* Cd3Ga2Te6 in C2, (001) surface: r2SCAN surface energy 0.31 J/m2